bare TiN(100) surface, dichlorodimethylsilane adsorbed, 1.16 nm² cell by r²SCAN+rVV10 -> shortest distance from the molecule's Si to the surface's N 1.75 Å, shortest distance from the molecule's Cl to the surface's Ti 2.51 Å, elongation of the molecule's most stretched Si-Cl bond on adsorption 18 %, net Bader charge of the adsorbed molecule -0.01 e
a-Si3N4 with 4.3 NH2/nm² and 4.3 NH/nm², SiH3Cl adsorbed, 1.16 nm² cell by r²SCAN+rVV10 (remark: one patch of a glass that a learned potential made; the slab has a lower form) -> shortest distance from the molecule's Si to the surface's N 2.11 Å, shortest distance from the molecule's Cl to the surface's H 2.45 Å, elongation of the molecule's most stretched Si-Cl bond on adsorption 9 %, net Bader charge of the adsorbed molecule -0.05 e